DFT results

We ran one-shot HSE06 on r²SCAN+rVV10 orbitals and geometries on a free-standing (100) film of 8 cation layers cut from tetragonal (P42/nmc) HfO2 (indexed on a 3.6 × 3.6 × 5.2 Å cell, with 1 × (O added as a peroxide) on each face per 37 Å² cell) (remark: not checked against measurements) and found that its energy of the crystal that it was cut from relative to the bulk monoclinic (P21/c) phase is 155.5 meV per cation.
We ran r²SCAN on r²SCAN+rVV10 geometries on a Pca2_1 Hf0.5Zr0.5O2 (001) slab in vacuum (6 cation layers) (polar along c, alternating Hf/Zr cation planes, 26 Å² surface cell with 1 O per face exchanged for 2 F each, faces named after the polarization direction as cut) (remark: not checked against measurements) and found that its energy of the crystal that it was cut from relative to the bulk monoclinic (P21/c) phase is 55.3 meV per cation.
When a Pca2_1 ZrO2 (011) slab in vacuum (16 cation layers) (c as the polar axis, unpassivated, surface polarity assigned as cleaved) is calculated with PBEsol on r²SCAN+rVV10 geometries (remark: not checked against measurements), the energy of the crystal that it was cut from relative to the bulk monoclinic (P21/c) phase is 52.3 meV per cation.